Simulation summary

SnCuAu₂ (R3m, no. 160)
functional: TM
mean density of states in a window of roughly ±0.2 eV centred on E_F: 0.348 states/eV per atom
average band velocity magnitude at E_F: 9.625 10⁵ m/s